First-principles data

Calculations on Rb6I5Cl (C2/m, No. 12) with r²SCAN+rVV10 yield a mean Bader charge (Rb) of 0.83 e, a mean Bader charge (I) of -0.82 e and a mean Bader charge (Cl) of -0.87 e.
With r²SCAN, we obtain for Mg4NiPd (P4/mmm, No. 123) a mean Bader charge (Mg) of 1.41 e, a mean Bader charge (Ni) of -2.91 e and a mean Bader charge (Pd) of -2.73 e.
With r²SCAN, we obtain for Ag4Zn2Al3 (C2/m) a mean Bader charge (Ag) of -0.79 e, a mean Bader charge (Zn) of 0.03 e and a mean Bader charge (Al) of 1.04 e.
With r²SCAN+rVV10, we obtain for SrCa2Sn3Te6 (C2/m) a mean Bader charge (Sr) of 1.44 e, a mean Bader charge (Ca) of 1.46 e, a mean Bader charge (Sn) of 0.79 e and a mean Bader charge (Te) of -1.12 e.
Calculations on Ta3Se4 (C2/m, No. 12) with r²SCAN yield a mean Bader charge (Ta) of 1.32 e and a mean Bader charge (Se) of -0.99 e.
With r²SCAN, we obtain for Hf2OsH2 (I4/mmm, No. 139) a mean Bader charge (Hf) of 1.71 e, a mean Bader charge (Os) of -2.02 e and a mean Bader charge (H) of -0.70 e.
With r²SCAN, we obtain for Hf3Ni2Cu3 (P-62m, No. 189) a mean Bader charge (Hf) of 1.57 e, a mean Bader charge (Ni) of -1.33 e and a mean Bader charge (Cu) of -0.68 e.
Calculations on EuGaTeO6 (P312) with r²SCAN yield a mean Bader charge (Eu) of 2.24 e, a mean Bader charge (Ga) of 2.02 e, a mean Bader charge (Te) of 3.45 e and a mean Bader charge (O) of -1.28 e.
With r²SCAN, we obtain for ScAlSn (Cmcm, No. 63) a mean Bader charge (Sc) of 1.43 e, a mean Bader charge (Al) of 0.22 e and a mean Bader charge (Sn) of -1.66 e.
With r²SCAN, we obtain for Zr4O5N2 (I4cm, No. 108) a mean Bader charge (Zr) of 2.59 e, a mean Bader charge (O) of -1.37 e and a mean Bader charge (N) of -1.76 e.
With r²SCAN, we obtain for Sc2Fe2C3 (C2/m, No. 12) a mean Bader charge (Sc) of 1.69 e, a mean Bader charge (Fe) of 0.64 e and a mean Bader charge (C) of -1.55 e.
Calculations on monoclinic Ag2Mo2O7 (P21/c) with r²SCAN yield a mean Bader charge (Ag) of 0.81 e, a mean Bader charge (Mo) of 2.75 e and a mean Bader charge (O) of -1.02 e.
With r²SCAN, we obtain for LaMn2Al9 (P6/mmm, No. 191) a mean Bader charge (La) of 1.44 e, a mean Bader charge (Mn) of -4.50 e and a mean Bader charge (Al) of 0.84 e.
Calculations on MnNi4Zn5 (P4/mmm, No. 123) with r²SCAN yield a mean Bader charge (Mn) of 0.36 e, a mean Bader charge (Ni) of -0.24 e and a mean Bader charge (Zn) of 0.12 e.
Calculations on Hf2Ti3Sn (Fmmm, No. 69) with r²SCAN yield a mean Bader charge (Hf) of 0.44 e, a mean Bader charge (Ti) of 0.26 e and a mean Bader charge (Sn) of -1.60 e.
With r²SCAN, we obtain for NiAu3Sn6 (P21/c) a mean Bader charge (Ni) of -0.38 e, a mean Bader charge (Au) of -0.83 e and a mean Bader charge (Sn) of 0.48 e.
With r²SCAN, we obtain for Rb2SeOF4 (Cmcm, No. 63) a mean Bader charge (Rb) of 0.92 e, a mean Bader charge (Se) of 2.21 e, a mean Bader charge (O) of -1.10 e and a mean Bader charge (F) of -0.73 e.
Calculations on CoSc6Se5 (C2/m) with r²SCAN yield a mean Bader charge (Co) of -2.44 e, a mean Bader charge (Sc) of 1.58 e and a mean Bader charge (Se) of -1.41 e.
With r²SCAN, we obtain for Y2HfO5 (P2_1/c, No. 14) a mean Bader charge (Y) of 2.24 e, a mean Bader charge (Hf) of 2.62 e and a mean Bader charge (O) of -1.42 e.
With r²SCAN, we obtain for Na4CmO4 (C2/m, No. 12) a mean Bader charge (Na) of 0.85 e, a mean Bader charge (Cm) of 2.17 e and a mean Bader charge (O) of -1.39 e.
Calculations on Rb2NbCl4F2 (C2/m) with r²SCAN+rVV10 yield a mean Bader charge (Rb) of 0.88 e, a mean Bader charge (Nb) of 2.40 e, a mean Bader charge (Cl) of -0.69 e and a mean Bader charge (F) of -0.71 e.
Calculations on RbNaAuAs (P21/m) with r²SCAN+rVV10 yield a mean Bader charge (Rb) of 0.73 e, a mean Bader charge (Na) of 0.82 e, a mean Bader charge (Au) of -0.51 e and a mean Bader charge (As) of -1.03 e.
Calculations on CuCrAsO6 (P4_2nm, No. 102) with r²SCAN+U yield a mean Bader charge (Cu) of 1.51 e, a mean Bader charge (Cr) of 2.13 e, a mean Bader charge (As) of 2.92 e and a mean Bader charge (O) of -1.09 e.
With r²SCAN, we obtain for Na3Pa2NbN6 (C2/m) a mean Bader charge (Na) of 0.85 e, a mean Bader charge (Pa) of 2.51 e, a mean Bader charge (Nb) of 2.39 e and a mean Bader charge (N) of -1.66 e.